Task: estimate the r²SCAN result for an O atom (bonded to 1 In, 1 Ga and 2 Zn; to 1 In, 1 Ga and 1 Zn without the defect; 3.40 Å from the defect) at interstitial H (charge +1; as a hydroxyl; nearest metals In at 2.7 Å, Zn at 2.8 Å, In at 2.8 Å, In at 3.1 Å and In at 3.1 Å) in a-InGaZnO4 (cooling rate 270 K/ps) (remark: such values missed their lab check; a learned potential made the glass; includes a lasting rearrangement of the glass).
Answer: ¹⁷O quadrupolar coupling constant C_Q 3.37 MHz and EFG asymmetry parameter η 0.28

Task: estimate the LAK on r²SCAN geometries result for an O atom (bonded to 2 In, 1 Ga and 1 Zn at 1.88 to 2.44 Å) in amorphous oxide with a metal composition of In:Ga:Zn = 1:1:2 (defect-free, quenched sample 5) (remark: such values missed their lab check; a learned potential made the glass).
Answer: ¹⁷O quadrupolar coupling constant C_Q -3.02 MHz

Task: estimate the r²SCAN with semicore states result for an O atom (bonded to 1 In, 2 Ga and 1 Zn at 1.84 to 2.41 Å) in amorphous oxide with a metal composition of In:Ga:Zn = 1:3:2 (defect-free, quenched sample 2) (remark: such values missed their lab check; a learned potential made the glass).
Answer: ¹⁷O quadrupolar coupling constant C_Q 4.14 MHz

Q: What does HSE06 on r²SCAN geometries give for an O atom (of a hydroxyl; neighbours Zn at 1.95 Å (which has 4 O), Zn at 2.00 Å (4 O), Zn at 2.33 Å (5 O); H at 0.976 Å; 0.98 Å from the defect) at interstitial H (charge -1; as a hydroxyl; nearest metals Zn at 2.3 Å, Zn at 2.4 Å, Ga at 2.4 Å, Zn at 2.7 Å and Zn at 2.9 Å) in amorphous oxide with a metal composition of In:Ga:Zn = 1:3:6 (remark: such values missed their lab check; a learned potential made the glass; metals trap two of the electrons, and in HSE06 such forms are almost never as stable as charge +1)?
A: The ¹⁷O quadrupolar coupling constant C_Q is -5.39 MHz and the EFG asymmetry parameter η is 0.22.

Q: What does LAK on r²SCAN geometries give for an O atom (bonded to 4 In; 2.48 Å from the defect) at an O vacancy (charge +2; the missing O was bonded to 4 In; nearest metals In at 2.0 Å, In at 2.2 Å, In at 2.3 Å, In at 3.0 Å and Ga at 3.2 Å) in a-In-Ga-O (cation ratio In:Ga = 3:1) (remark: such values missed their lab check; a learned potential made the glass)?
A: The ¹⁷O quadrupolar coupling constant C_Q is -2.87 MHz.

Task: estimate the r²SCAN result for an O atom (bonded to 1 In and 2 Ga at 1.81 to 2.16 Å) (the higher in coupling of 2 such) in a-In-Ga-O (cation ratio In:Ga = 1:1) (defect-free, quenched sample 4) (remark: such values missed their lab check; a learned potential made the glass).
Answer: ¹⁷O quadrupolar coupling constant C_Q 5.36 MHz and EFG asymmetry parameter η 0.10

Q: What does r²SCAN give for an O atom (bonded to 2 Ga and 1 Zn; 2.91 Å from the defect) (the lower in coupling of 2 such) at an O vacancy (charge 0; the missing O was bonded to 3 Ga; nearest metals Ga at 1.6 Å, Ga at 1.7 Å, Ga at 2.4 Å, Ga at 2.8 Å and Zn at 3.1 Å) in a-Ga-Zn-O (cation ratio Ga:Zn = 2:1) (remark: such values missed their lab check; a learned potential made the glass; includes a lasting rearrangement of the glass)?
A: The ¹⁷O quadrupolar coupling constant C_Q is 4.92 MHz and the EFG asymmetry parameter η is 0.84.

Task: estimate the LAK on r²SCAN geometries result for an O atom (bonded to 1 Ga and 2 Zn; to 1 Ga and 3 Zn without the defect; 3.24 Å from the defect) at interstitial H (charge -1; as H on metal; nearest metals Zn at 1.6 Å, In at 2.1 Å, Zn at 2.5 Å, Ga at 2.5 Å and Zn at 3.2 Å) in amorphous oxide with a metal composition of In:Ga:Zn = 2:1:2 (remark: such values missed their lab check; a learned potential made the glass; usually not the lowest form at this charge; includes a lasting rearrangement of the glass).
Answer: ¹⁷O quadrupolar coupling constant C_Q 3.95 MHz